Simulation summary

aqueous conversion of [PbBr(H2O)4]⁺ (roughly square pyramidal, singlet) to [PbBr(H2O)3]⁺ (seesaw, singlet), water gained or lost referenced to the liquid
functional: PBE0-D3(BJ)/SMD//B3LYP-D4 with no outer waters
remark: not checked against measurements
standard Gibbs energy change at 25 °C: -8.5 kJ/mol

V_O+H near the SiO<sub>2</sub>/4H-SiC polar-face interfaces, 5.0 Å from interface 1 on the amorphous SiO<sub>2</sub> side, Si-face (0001) 4H-SiC/SiO<sub>2</sub> interface
functional: DFT-HSE06
remark: one site in one model
net spin moment (charge state 0): 1 μB
length of the H atom's shortest bond, to Si (charge state 0): 1.456 Å
intrinsic atomic orbital (IAO) charge of the H atom (charge state 0): -0.16 e
largest Hirshfeld spin of one atom, on Si (charge state 0): 0.64 μB

bare Ru(10-10), recoil ejection of Ru from the surface, kick 25° from the outward normal at a random open azimuth to the Ru atom, which has 8 Ru-Ru bonds to the surface and is outermost, 0.92 nm² cell at 0 K, one trajectory after a recoil of 11.24 eV
functional: r2SCAN molecular dynamics
magnetic moment within the Ru's atomic spheres (at 12.9 fs): 1.81 μB
magnetic moment within the Ru's atomic spheres (at 25.44 fs): 2.44 μB
magnetic moment within the Ru's atomic spheres (at 41.23 fs): 2.73 μB
magnetic moment within the Ru's atomic spheres (at 56.03 fs): 2.82 μB
magnetic moment within the Ru's atomic spheres (at 75 fs): 2.94 μB
magnetic moment within the Ru's atomic spheres (at 98.89 fs): 3.02 μB

HCO on acac-precovered Ir(211) (1.6 acac/nm²), 1.82 nm² cell, acac: acetylacetonate
functional: optB88-vdW//rev-vdW-DF2
remark: the same calculation in rev-vdW-DF2 missed its lab check on clean surfaces; the layer has a lower arrangement that the search missed; the search may have missed a lower arrangement of the layer; the clean surface's cell may differ in width
change in adsorption energy from the clean surface (positive if weaker): 0.03 eV

polar orthorhombic (Pca21) HfO<sub>2</sub> with Gd on 6.25% of the cation sites and compensating vacancies on 1.56% of the O sites, coherent with the (111) plane of the polar phase at 0% biaxial strain, in its own most stable orientation, one SQS supercell (Hf<sub>30</sub>Gd<sub>2</sub>O<sub>63</sub>)
functional: DFT (LDA)
remark: not checked against measurements
energy relative to the polar Pca21 film: 0.0 meV per formula unit

bare Co(0001) slab, Hf atom (bonded to 10 C and 2 Cl, and to 2 Co of the surface) of intact adsorbed HfCp2Cl2, θ = 1.19 nm⁻²
functional: r2SCAN+rVV10
shortest bond length Hf-C: 2.49 Å
longest bond length Hf-C: 2.55 Å
shortest bond length Hf-Cl: 2.65 Å
longest bond length Hf-Cl: 2.68 Å
shortest bond length Hf-Co (to the surface): 3.04 Å
longest bond length Hf-Co (to the surface): 3.07 Å

monoclinic Ga<sub>2</sub>O<sub>3</sub>, In–Li complex (In<sub>Ga</sub>–Li<sub>Ga</sub>), charge -1, spin 1/2, on the Ga site with 4 O at a mean 1.84 Å and the Ga site with 6 O at a mean 2.00 Å, about C1 symmetry, nucleus: Ga with 4 O at 1.78 to 1.88 Å, 3.23 Å from the atom with the most spin
functional: DD-PBE0 on HSE06 geometries
remark: the sign means little, as η is near 1
quadrupole coupling eQVzz/h of ⁶⁹Ga: 23.7 MHz

MgO, B–vacancy complex (B<sub>Mg</sub>–V<sub>O</sub>), charge 0, spin 1/2, about Cs symmetry, nucleus: B with 2 O at 1.50 Å and 3 Mg at 2.48 to 2.51 Å, part of the defect and with the most spin
functional: DFT-HSE06
remark: in a test radical the isotropic part was over 25% off the all-electron value
principal ¹¹B hyperfine value (smallest in size): 566 MHz
principal ¹¹B hyperfine value (middle in size): 574 MHz
principal ¹¹B hyperfine value (largest in size): 662 MHz
core-polarization part of the isotropic ¹¹B hyperfine coupling: -16.9 MHz

amorphous Ga-Zn-O with Ga:Zn = 2:1, Zn atom (bonded to 3 O; 3.98 Å from the defect) at an O vacancy holding one H (charge +1; as H on metal; the missing O was bonded to 2 Ga and 1 Zn; nearest metals Ga at 1.9 Å, Zn at 2.0 Å, Ga at 2.5 Å, Ga at 2.5 Å and Zn at 3.5 Å)
functional: DFT-r2SCAN
remark: such values missed their lab check; a learned potential made the glass; includes a lasting rearrangement of the glass
quadrupole coupling C_Q of ⁶⁷Zn: 52.8 MHz
field-gradient asymmetry η: 0.41

bulk Ge (Fd-3m) containing Mg_Ge defects at a site fraction of 1.56% (6.8×10²⁰ cm⁻³), neutral dopants in a periodic supercell, undoped r2SCAN lattice parameters, without SOC, CBM taken at L
functional: HSE06 on r2SCAN geometries
remark: this method missed its lab check
rise of the absorption edge (undoped host with as many holes in rigid bands): 0.883 eV
optical effective mass (undoped host with as many holes in rigid bands): 0.318 m_e
unscreened plasma energy (undoped host with as many holes in rigid bands): 2.44 eV

Σ3 (111)[1-10] STGB in RhAl (CsCl structure), loaded normal to the GB at 0 K, lateral dimensions fixed, 28-site bicrystal, minimum width 4.2 Å, GB spacing 12 Å, 450 eV cutoff, strain relative to the clean bicrystal length, tension positive
functional: DFT-r2SCAN
remark: not fully relaxed
normal stress (at 15% strain): 13.1 GPa
normal stress (at 18% strain): 12.7 GPa

monoclinic HfO<sub>2</sub>, Mg–Y complex (Mg<sub>Hf</sub>–Y<sub>Hf</sub>), ground-state structure at each charge state q
functional: DFT-HSE06
remark: the pair may not be bound; its two charges lie on unlike sites or axes; not checked against measurements
transition level above valence band (-1/-3): 1.62 eV
pressure coefficient of the transition level's height above the valence band (-1/-3): 11 meV/GPa
pressure coefficient of the transition level's depth below the conduction band (-1/-3): -11 meV/GPa

GaP, P-on-Ga antisite defect (P<sub>Ga</sub>), charge -1, spin 1/2, about C3v symmetry, nucleus: Ga with 4 P at 2.35 to 2.37 Å, 3.99 Å from the atom with the most spin, mean of 6 alike
functional: DFT-HSE06
remark: the isotropic part lacks core polarization
isotropic ⁶⁹Ga hyperfine coupling a: -14.1 MHz
axial ⁶⁹Ga hyperfine coupling b (A∥ = a + 2b): 1.13 MHz

GaAs, interstitial Mo diffusion, path: the lowest for long-range travel, charge 0
functional: DFT-HSE06
remark: a change of spin could lower the barrier
migration barrier: 1.19 eV

one hafnium atom on an unsupported 1T-TiS<sub>2</sub> monolayer with two sulfur vacancies, one on each side, at the closest possible distance
functional: HSE06+rVV10 on r2SCAN+rVV10 geometries
remark: the same calculation in r2SCAN+rVV10 missed its lab check; the empty opening is metastable; at its deepest site the atom has taken the place of one Ti, which it pushed off; a lower state that displaces an atom of the sheet isn't counted
binding energy (at its deepest site, against the free atom, positive if bound): 7.47 eV
energy relative to an adatom on the pristine sheet (at its deepest site): -1.30 eV

W substituting for Co at the coincidence interface of Si-terminated CoSi<sub>2</sub>(111) with Ru(0001), one impurity atom per 0.86 nm², near-coincidence match of 7:13 surface cells, in-plane rotation 5.2°, misfit accommodated by straining the ruthenium 2% and 2%
functional: DFT-r2SCAN
remark: not checked against measurements; an idealized interface, with no sites tried inside the Ru; the conductor would break within itself first
free-surface segregation energy from its most stable form, off the lattice sites beside an empty Co site, in bulk CoSi2 (negative if bound) (solute on the Ru fracture surface): 0.17 eV

amorphous In-Ga-O with In:Ga = 1:2, O atom (bonded to 2 In and 1 Ga; 2.38 Å from the defect) at interstitial H (charge -1; as a hydroxyl; nearest metals Ga at 2.4 Å, Ga at 2.5 Å, Ga at 2.8 Å, In at 2.9 Å and In at 3.2 Å)
functional: LAK on r2SCAN geometries
remark: such values missed their lab check; a learned potential made the glass; metals trap two of the electrons, and in HSE06 such forms are almost never as stable as charge +1; includes a lasting rearrangement of the glass
quadrupole coupling C_Q of ¹⁷O: 5.13 MHz

hydroxylated α-Al<sub>2</sub>O<sub>3</sub>(0001) surface with 15.3 bridging OH groups per nm², Cl atom (bonded to W; accepting 2 H bonds from O; one of 3 alike) of intact adsorbed WOCl4, θ = 0.73 nm⁻²
functional: PBEsol ΔSCF on r2SCAN+rVV10 geometries
remark: its lab check passed, but had no case like this; a bond of the surface opens; less sure, as electrons probably drifted into a level that the hole pulls down
core-level Cl 2p3/2 binding energy (from the vacuum level of the adsorbate-free surface, calibrated to one measured line): 203.40 eV

TaN (P-6m2, #187), vacancy-assisted Rh migration, substitutional on the N site, paired with a N vacancy, chemical potentials limited by the elemental phases or spontaneous vacancy formation, competing compounds neglected
functional: optB86b-vdW on r2SCAN geometries
remark: the same calculation in r2SCAN missed its lab check; diffusion in real samples may be far faster
activation energy of diffusion with equilibrium vacancies (Ta-rich): 5.20 eV
activation energy of diffusion with equilibrium vacancies (N-rich): 7.87 eV

cleavage of HCHO* into HCO* and H* on the (111) face of rhodium predosed with 2.5 Me-amd per square nanometre, 1.57 nm² cell, Me-amd: N,N'-dimethylacetamidinate
functional: harmonic transition-state theory on optB88-vdW//rev-vdW-DF2
remark: the same calculation in rev-vdW-DF2 missed its lab check on clean surfaces' barriers
log10 of the forward rate constant in s⁻¹ (200 °C): 12.3
log10 of the forward rate constant in s⁻¹ (300 °C): 12.5
log10 of the forward rate constant in s⁻¹ (400 °C): 12.6
log10 of the backward rate constant in s⁻¹ (300 °C, per site at unit coverages): 7.1

gaseous CuCl(CNMe), name: chloro(methyl isocyanide)copper
functional: G0W0@ωB97X-D3(BJ)//ωB97X-D3(BJ)
remark: not checked against measurements
binding energy of occupied level 1 (counted from the highest, with levels of like energy grouped): 9.2 eV
binding energy of occupied level 2 (counted from the highest, with levels of like energy grouped): 9.2 eV
binding energy of occupied level 3 (counted from the highest, with levels of like energy grouped): 10.2 eV
binding energy of occupied level 4 (counted from the highest, with levels of like energy grouped): 10.7 eV
binding energy of occupied level 5 (counted from the highest, with levels of like energy grouped): 11.1 eV
binding energy of occupied level 6 (counted from the highest, with levels of like energy grouped): 14.2 eV

monoclinic ZrO<sub>2</sub> (P2<sub>1</sub>/c, #14), La–vacancy complex (La<sub>Zr</sub>–V<sub>O</sub>), charge -2, spin 1/2, on the O site with 3 Zr at a mean 2.09 Å, about C1 symmetry, nucleus: Zr with 6 O at 2.16 to 2.46 Å, with the most spin
functional: DFT-HSE06
net spin on the atom (in its Voronoi cell): 0.451 electrons
net s spin on the atom (in its PAW sphere): 0.040 electrons
net p spin on the atom (in its PAW sphere): 0.003 electrons
net d spin on the atom (in its PAW sphere): 0.265 electrons
net f spin on the atom (in its PAW sphere): 0.001 electrons

(0001)-oriented wurtzite-phase ZnO, surface-hydroxylated to 5.6 bridging OH groups/nm², C atom (in C10H14InO4; bonded to 3 H and C; one of 4 alike) of the adsorbed product of the step O-H* + In(acac)3 → O-In(acac)2* + Hacac, θ = 0.92 nm⁻²
functional: HSE06 ΔSCF on r2SCAN+rVV10 geometries
remark: its lab check passed, but had no case like this; the slab has an unscreened polarization field; the slab's own field lowers the top's lines by roughly 0.2 eV against the substrate's; the product may have lower forms
core-level C 1s binding energy (from the vacuum level of the adsorbate-free surface, calibrated to one measured line): 289.17 eV

Hf<sub>2</sub>Si<sub>2</sub>O<sub>5</sub>N<sub>2</sub> in the amorphous state, reaction Hf-O + H2 → Hf-H + H-O of one molecule with one Hf-O bond, at one representative 2.11 Å Hf–O bond, attacked Hf coordinated by 4 O and 2 N, leaving O by 1 Si and 2 Hf at 97° and 100° to that bond
functional: PBE0-D3(BJ) on r2SCAN+rVV10 geometries
remark: barely checked against measurements; a learned potential made the glass; other bonds change too; probably about 0.2 eV too low, to judge by coupled cluster on molecules; the search is unsure in glasses with a metal; includes the molecule's move from another atom, where it may react more easily
activation barrier (from the molecule's lowest state beside the bond): 2.29 eV